Calculated properties

isolated Cu adatom on H-terminated Si(100)-(2×1) (one H per dimer atom), before reaction with the surface by HSE06+D3(BJ)//r2SCAN+rVV10 (remark: the same calculation in r2SCAN+rVV10 missed its lab check; an atom lies within the surface) -> −E_ads, relative to the free atom (positive for stable adsorption) 1.74 eV
single Ta adatom on θ-TaN(0001), with a full layer of NH in the places of the next N, reactive adsorption included by r2SCAN+rVV10 (remark: this method missed its lab check; it reacts with the surface, and a lower structure may well be missing; the program warned about an electronic state; the slab's magnetism may be an artefact; an idealized termination) -> −E_ads, relative to the free atom (positive for stable adsorption) 8.74 eV
single Al adatom on clean InP(110), before reaction with the surface by rev-vdW-DF2 (remark: the same calculation in r2SCAN+rVV10 missed its lab check; may include a change of the surface itself) -> −E_ads, relative to the free atom (positive for stable adsorption) 2.45 eV
single Ru adatom on clean ZrN(100), before reaction with the surface by r2SCAN+rVV10 (remark: this method missed its lab check) -> −E_ads, relative to the free atom (positive for stable adsorption) 4.54 eV
Ag/graphene (single adatom), before reaction with the surface by PBEsol (remark: the same calculation in r2SCAN+rVV10 missed its lab check) -> −E_ads, relative to the free atom (positive for stable adsorption) 0.10 eV
single Rh adatom on TiN(111), with a full layer of O in the places of the next N, and H on one O in three, before reaction with the surface by r2SCAN+rVV10 (remark: this method missed its lab check; rests on an intact structure that is metastable against reacting with the surface; an idealized termination) -> −E_ads, relative to the free atom (positive for stable adsorption) 1.76 eV
single W adatom on fluorinated α-Al2O3(0001), with 15.3 bridging F per nm², before reaction with the surface by PBEsol (remark: the same calculation in r2SCAN+rVV10 missed its lab check) -> −E_ads, relative to the free atom (positive for stable adsorption) 0.01 eV